When Sb2S3 [#167] is calculated with r²SCAN+rVV10 (remark: doubtful: it includes the strain energy of another functional's geometry), the formation energy from the elements is -0.26 eV atom⁻¹. Measurements on Sb2S3 (stibnite, Pnma) find a formation enthalpy of -151.4 kJ/mol (298.15 K).
We ran HSE06+D3(BJ) on C10H4F3NO2S [P21/c] (at 2 GPa) (remark: doubtful) and found that its directional harmonic mean hole mass ⟨1/m_h*⟩⁻¹ is 3.930 m0.
When SmPt2Zn2 [#123] is calculated with r2SCAN meta-GGA, the DOS near E_F (about ±0.2 eV) is 1.785 states/eV per atom, the spin polarisation of the electronic states near the Fermi level is 80.19 %, the isotropic shear modulus μ (Hill approximation) is 37.36 GPa, the Hill Young's modulus E_H is 100.7 GPa, the elastic stiffness c11 is 157.4 GPa and the elastic stiffness c12 is 55.92 GPa.
We ran RS-DDH on Sr2Zr3O8 [C2/m] (at 12 GPa) and found that its calculated band gap E_g is 6.50 eV.
We ran r2SCAN meta-GGA on AgCu3 [#12] (-1.2% biaxial strain in the (001) plane) and found that its atomic volume is 12.9 Å^3/atom.
We ran HSE06 hybrid DFT on CsLiOsO4 [#82] and found that its calculated minimum direct energy gap is 2.279 eV and its directional harmonic mean hole mass ⟨1/m_h*⟩⁻¹ is 6.856 m0.
We ran PBE+U on Li6Mn5SbO12 [#12] and found that its unit-cell edge length a is 5.546 angstrom, its b lattice parameter is 9.078 angstrom, its lattice parameter c is 10.50 angstrom and its angle between the a and c axes of the conventional cell is 99.20 deg.
When Sc5GeSeS4 [#12] is calculated with HSE06 hybrid DFT, the DOS near E_F (about ±0.4 eV) is 0.177 states/eV per atom.
We ran rev-vdW-DF2 on SnPt2S4Se2 [#156] (-0.75% biaxial strain in the (0001) plane) and found that its average electron effective mass is 0.50 m0.
We ran optPBE-vdW on Fe7Ni [Pmmm] (-2.25% biaxial strain in the (001) plane) and found that its net magnetic moment μ is 2.17 μ_B/atom.
We ran DFT (PBEsol) on La2Pd4Al3Si [#115] (+2.4% biaxial strain in the (100) plane, other dimensions held) and found that its strain energy is 16.19 meV atom⁻¹ and its average of the two in-plane principal stresses (tension taken as positive) is 5.439 GPa.
We ran DFT (PBEsol) on CdMg4S2Se3 [#119] and found that its average electron effective mass is 0.19 m0.